DFT results

* La₄CaSrO₈ in Amm2: PBEsol conduction-band effective mass 0.93 m_e
* Al₄In₃P₄As₃ in R3m: r²SCAN conduction-band effective mass 0.36 m_e